hydrogen interstitial close to the amorphous SiO₂/amorphous InGaZnO₄ interface, distance to interface 2 = 0.6 Å, in a-SiO₂, CN(O) = 1 at q = +1, CN(In) = 1 and CN(Zn) = 1 at q = -1 | HISS (remark: one site in one model; one charge is only metastable; includes a wider rearrangement of the stack; its depth differs with its charge; the same calculation in HSE06 missed its lab check) | ε(+1/-1) − E_VBM, a-InGaZnO₄: 4.14 eV
an O vacancy with added N near the interface of amorphous Al2O3 on amorphous InGaZnO4, 2.4 Å into the amorphous InGaZnO4 from interface 1 | HSE06 (remark: one site in one model; the glass itself may hold the carrier; includes a wider rearrangement of the stack; its depth differs with its charge; this method missed its lab check) | ε(+3/+1) − E_VBM, a-InGaZnO₄: 1.77 eV